First-principles data

## amorphous In-Ga-Zn-O (In:Ga:Zn = 1:1:4), Zn atom (neighbours O at 1.90, 1.93, 1.96 and 2.07 Å; nearest metal Zn at 3.05 Å; 3.33 Å from the defect) at interstitial H (charge 0; as H on metal; nearest metals Zn at 1.8 Å, Zn at 1.8 Å, Ga at 3.1 Å, In at 3.1 Å and Zn at 3.2 Å)
HSE06 on r2SCAN geometries results
remark: a learned potential made the glass; the structure isn't a minimum in HSE06; the isotropic part lacks core polarization; this form is never the stable one in HSE06
isotropic value of the ⁶⁷Zn hyperfine A tensor: -4.3 MHz
smallest-magnitude principal value of the ⁶⁷Zn hyperfine tensor: -3.8 MHz
principal value of A(⁶⁷Zn) with the second-largest magnitude: -4.3 MHz
⁶⁷Zn hyperfine tensor eigenvalue of greatest magnitude: -4.7 MHz